- aluminum niobate (#18), +1% biaxial strain in the (100) plane, other dimensions held: DSH calculated energy gap 4.53 eV
- C₁₆H₆S₆ (#15), at 1.5 GPa: EV93 harmonic average of the effective mass of holes over crystal directions 1.265 m0
- FeCo₃Ni₃ (#176): MACE-MPA-0 (machine-learned potential) elastic stiffness coefficient c44 74.13 GPa, VRH Poisson's ratio 0.299, longitudinal sound speed in the polycrystalline material 6.056 km/s, transverse acoustic velocity vT in polycrystalline form 3.242 km/s, θD from elastic constants 483.6 K
- YRuPO (#129), -1% biaxial strain in the (001) plane: r2SCAN+SOC DOS within ~0.2 eV of EF 0.265 states/eV per atom
- CsRbMg₂Bi₂ (#99): mBEEF harmonic average of the effective mass of holes over crystal directions 0.408 m0
- NaBaHgBi (#216), +1.5% biaxial strain in the (111) plane: HSE calculated energy gap 1.03 eV
- Ba₃Sc₂Cr₂As₂O₅ (#139), -3% biaxial strain in the (100) plane, other dimensions held: r²SCAN DOS within ~0.4 eV of EF 0.256 states/eV per atom, largest local spin magnetic moment μ_spin 3.344 μ_B, direction-averaged in-plane stress σip (positive for tension) -6.323 GPa
- gallium(II) sulfide (#194), started as NiAs type: GGA-PBEsol crystal density 4.802 g/cm3, average distance from each atom to its closest neighbor 2.607 angstrom, unit cell dimension a 3.556 angstrom, c-axis length 6.428 angstrom, shortest Ga nearest-neighbor distance 2.607 angstrom; vs lab value: GaS (hexagonal (lamellar), P63/mmc): density = 3.86 g/cm³